Compound, System, Functional, Remark, Result
cubic BN, "Cu on B's site, charge -2", r2SCAN + T-matrix, not checked against measurements; the defect's scattering is probably a little low; a charged defect's resonance can depend on the cell's size, "lowest resonant phonon-scattering frequency (sharp or broad, from the scattering phase shifts) 6.5 THz"
reaction AlH(CH3)2* → Al(CH3)2* + H* on Al/Ni-terminated NiAl(110) with 2.4 dmap (1-dimethylamino-2-propoxide) per nm² preadsorbed, "1.64 nm² cell, dmap: 1-dimethylamino-2-propoxide", rev-vdW-DF2, "this method missed its lab check on clean surfaces' barriers; the layer has a lower arrangement that the search missed; any barrier to entering the layer is left out; only an estimate, as no saddle converged; the top lies below the separated reactants or products", energy of the transition state relative to the gas-phase reactant -1.76 eV
intermediate in the gas-phase ligand-exchange reaction Pt(CH2CHCH2)2 + AlH3 → PtH(CH2CHCH2) + AlH2(CH2CHCH2), "S = 0, new bonds formed and old bonds not yet broken", ωB97M-V//ωB97X-D3(BJ), not checked against measurements, enthalpy at 298 K relative to the separated reactants -128.4 kJ/mol
"bond-breaking step MoO2Br2* → MoO2Br* + Br* on aluminum-precovered molybdenum (321), 5.4 Al nm⁻²", A = 1.11 nm², harmonic transition-state theory on r2SCAN+rVV10//rev-vdW-DF2, "the same calculation in rev-vdW-DF2 missed its lab check on clean surfaces' barriers; may be too fast, as any rise to the separated fragments isn't counted", log10 of the reaction probability per collision from the gas (300 °C) 0.0
"MgO(100) with 2 F substituted for each O at 0.7 per nm², from the bare surface", "recoil ejection of MgF2 from the surface, kick along the outward normal to the entire MgF2 group with the ligands it shares with neighbours, 4 Mg–O and 5 F–Mg surface bonds, Mg 1.41 Å beneath the top atom, cell area 1.41 nm², 0 K", r²SCAN, -, mean length of its Mg-O bonds to the surface (before the kick) 2.17 Å; mean length of its F-Mg bonds to the surface (before the kick) 2.10 Å; mean Mg-F bond length within the group (before the kick) 2.20 Å; total Bader charge of the group (before the kick) -0.11 e; Bader charge of the kicked Mg (before the kick) 1.70 e; mean Bader charge of the Mg bonded to it (before the kick) 1.68 e
Zn_5 cluster on low-cristobalite SiO2(101) with 4.9 single silanol groups per square nanometre, before reaction with the surface, GGA-PBEsol, "the same calculation in r2SCAN+rVV10 missed its lab check; a larger cell may hold a lower, longer shape; the flat form isn't level", energy of the heaped or upright form less the flat-lying form -0.67 eV
a-HfO2/a-In2O3 stack, Hf atom (bonded to 6 O at 2.01 to 2.60 Å; 2.4 Å from the defect's centre; 0.6 Å into the amorphous HfO2 from the interface) at an O vacancy (charge +2; at the interface) in a stack, r2SCAN ΔSCF on HSE06 geometries, atoms' shifts narrowly missed their lab check; one small model of the interface; includes a wider rearrangement of the stack; the frozen core made Hf's shifts 21% too large in test molecules, core-level Hf 4f binding-energy shift (relative to the same atom without the defect) 0.44 eV
GaSb (F-43m) with Si on 3.12% of the Sb sites (5.5×10²⁰ cm⁻³), "periodic array of neutral dopants, at the undoped r2SCAN+rVV10 lattice", r²SCAN, not checked against measurements, calculated change in the band gap from the dopants' lattice strain alone 0.069 eV